Simulation summary

formula  system  method  remark  result
amorphous In-Zn oxide (In:Zn = 1:2)  Zn atom (neighbours O at 1.95, 2.00 and 2.06 Å; H at 1.60 Å; nearest metal Zn at 2.71 Å; 1.6 Å from the defect) at an O vacancy holding one H (charge -1; as H on metal; the missing O was bonded to 1 In and 3 Zn; nearest metals In at 1.9 Å, Zn at 1.9 Å, Zn at 2.3 Å, Zn at 2.4 Å and Zn at 3.6 Å)  DFT (r2SCAN)  such values missed their lab check; a learned potential made the glass; it may ionize in a larger cell; metals trap two of the electrons, and in HSE06 such forms are almost never as stable as charge +1  QCC C_Q for Zn-67 21.9 MHz; electric-field-gradient (EFG) asymmetry η 0.66
hydroxylated α-Al2O3(0001), with 15.3 bridging OH per nm²  band of the O-H stretch of weakly hydrogen-bonded OH bonded to two Al (one mode per cell) at the reacting site after the step O-H* + HfI4 → O-HfI3* + HI, 1.4 nm² cell  rev-vdW-DF2  not checked against measurements; the product may have lower forms  infrared band strength per cell for out-of-plane polarisation 6.7 km/mol
gaseous Ni(NH2NH)Cl  -  r²SCAN-D4//ωB97X-D3(BJ)  a ground state's spin is unsure  ΔE(triplet → singlet) -6.2 kJ/mol
the aqueous equilibrium [Co(H2O)6]³⁺ + C3H3N2⁻ ⇌ [Co(C3H4N2)(OH)(H2O)4]²⁺ + H2O  ligand, in any protonation state: pyrazole  ωB97M-V/SMD//B3LYP-D4 with no outer waters  this method missed its lab check; the method's mean absolute error on like measurements is 8.1 log units  log K for binding at 25 °C 32.8; ΔrG⦵(25 °C) -187.4 kJ/mol
ZnEt2 adsorbed on amorphous InGaZnO4 with 6.9 OH per nm²  molecular adsorbate, areal density 0.43 nm⁻²  HSE06-D3//r²SCAN+rVV10  not checked against measurements; one small patch, and a learned potential made the glass; the surface is metastable, as it has a lower form  binding energy to the surface (negative if bound) -1.25 eV
gas-phase ligand exchange Ta((CH3)3CN)(N(CH3)2)3 + Si2H6 → TaH((CH3)3CN)(N(CH3)2)2 + CH3N(CH3)SiH2SiH3  -  ωB97X-D3(BJ)  -  S(products) − S(reactants) at 298 K and 1 bar 51.8 J/(mol K); ΣZPE(products) − ΣZPE(reactants) 0.2 kJ/mol
CH4/SiO2 (single molecule on a pristine free-standing hexagonal bilayer)  -  r²SCAN+rVV10  -  ZPE corr. at the pass-through TS vs. free gas 0.163 eV
CF2 adsorbed on bare β-Ga2O3(010)  coverage 0.73 per nm², intact  r²SCAN+rVV10  the surface is metastable, as it has a lower form; at best metastable, as a reacted form is lower in r2SCAN+rVV10; a bond of the surface opens  sum of the net atomic Bader charges over the adsorbate 0.14 e; adsorption-induced vacuum level shift 0.40 eV
Cu adatom at a close-packed step edge on Cu(100)  -  r²SCAN+rVV10  -  shortest distance to an Cu atom at the bottom of the step 2.38 Å; Bader charge at the step's foot 0.00 e; Hirshfeld local magnetic moment magnitude at the bottom of the step 0.00 μB
HF/m-ZrO2(-111) at a coverage of 3.0 HF per nm², starting from the clean surface  1.33 nm² supercell  r²SCAN+rVV10  a rebuilt layer, which a real surface needn't reach; from a provisional projection  average ICOHP of the F-Zr bonds for added F coordinated to 1 Zr -4.73 eV; average F–Zr ICOBI of added F atoms coordinated to 1 Zr 0.55
gas-phase reaction ZnMeF → ZnF + Me  -  PBE0-D3(BJ)  the same calculation in ωB97M-V missed its lab check  BDE at 298 K 309.7 kJ/mol; reaction entropy at a temperature of 298 K and a pressure of 1 bar 150 J/(mol K)
polar orthorhombic (Pca21) HfO2 with Cr on 12.5% of the cation sites and compensating vacancies on 3.12% of the O sites  stress-free, one quasi-random Hf28Cr4O62 cell, single domain, axis 1 the long one and 3 along the polarization as counted from fluorite  r²SCAN+rVV10  not checked against measurements  d33 piezoelectric coefficient -1.7 pm/V; d31 piezoelectric coefficient -1.8 pm/V; d32 piezoelectric coefficient -1.9 pm/V; d15 piezoelectric coefficient -2.3 pm/V; d24 piezoelectric coefficient 5.8 pm/V; piezoelectric strain coefficient d33,f of a laterally clamped film, along c -2.87 pm/V
gas-phase ion-pair formation e⁻ + MoCp(NH2)2 → MoCp(NH2)⁺ + NH2⁻ + e⁻  -  B2GP-PLYP-D3(BJ)//ωB97X-D3(BJ)  not checked against measurements; a ground state's spin is unsure  thermochemical reaction threshold ΔE(0 K) 8.47 eV
reaction CoCp(CO)* → Co(Cp)* + CO* on Al/Co-terminated CoAl(110)  -  r²SCAN+rVV10//rev-vdW-DF2  the same calculation in rev-vdW-DF2 missed its lab check; the energy of spin polarization is rev-vdW-DF2's; the slab's lower magnetic state isn't used  forward activation barrier from the adsorbed reactant 0.28 eV
monoclinic HfO2(010) slab contacted on both sides by TiN(001), with a surplus of 3.7 O atoms nm⁻²  Hf atom (bonded to 6 O at 1.98 to 2.29 Å; bonded to the added O; 3.0 Å into the monoclinic HfO2(010) from the electrode's outer plane) at interstitial O (2.0 Å into the monoclinic HfO2(010) from the electrode's outer plane) in a stack  r²SCAN ΔSCF  atoms' shifts narrowly missed their lab check; one small model of the interface; includes a wider rearrangement of the stack; the oxide's binding energies are probably too high  Hf 4f chemical shift with respect to HfF4 vapour (solid's binding energy from the Fermi level, vapour's from the vacuum level) -8.70 eV
heavily Zr-doped In2O3 (Ia-3) with 3.12% substitution on the In sublattice (9.5×10²⁰ cm⁻³)  neutral dopant in a periodic supercell, site coordinated by 6 O, undoped r2SCAN lattice parameters, site symmetry 2, without SOC  DFT (r2SCAN)  not checked against measurements  theoretical EC − EV of the undoped host 1.647 eV